First-principles data

## In1 Ir1 Na2 S4 (space group R-3m)
r2SCANh results
volume per atom: 19.1 Å³ per atom